With DFT (r2SCAN), we obtain for HfZrSn2O8 (P21) (2 + 2 superlattice) an avg. distance from Hf to its 6 NNs of 2.081 Å and an avg. distance from Zr to its 6 NNs of 2.105 Å.